Simulation summary

Task: estimate the optB86b-vdW result for Ta5Al3 [Fmmm, No. 69].
Answer: mean density of states in a window of roughly ±0.4 eV centred on E_F 0.526 states/eV per atom

Task: estimate the r2SCAN result for a 2D sheet of HMnCl3 [P-1, No. 2] (1L) (remark: not the ground state).
Answer: ionization potential 6.46 eV

Q: What does optB86b-vdW give for the (100) face of NbAsO5 [P4/n, No. 85] (9.9 Å slab)?
A: The ionization potential is 7.74 eV.

Q: What does HSE06 give for a neutral Zn vacancy (site 6 of 6) in Zn6S3Se2Te [P3m1] (36-atom cell, from the pure elements) (remark: doubtful: it includes the strain energy of another functional's geometry)?
A: The ΔE_f is 4.49 eV.